1. amorphous InGaZnO4 (cooled at 3 K/ps), O atom (bonded to 1 In, 1 Ga and 1 Zn; 2.67 Å from the defect) at interstitial H (charge +1; as a hydroxyl; nearest metals Zn at 2.5 Å, Zn at 2.6 Å, In at 2.7 Å, Zn at 2.9 Å and Zn at 3.0 Å): r2SCAN (remark: not checked against measurements; a learned potential made the glass; without the cell's charged background, about 0.2 eV higher per unit of positive charge; with the core hole its sign may differ) initial-state O 1s core-level shift (CLS) from the mean O binding energy in the defect-free film 0.39 eV, ΔEB(O 1s, initial state) with respect to the same site in the defect-free cell 0.09 eV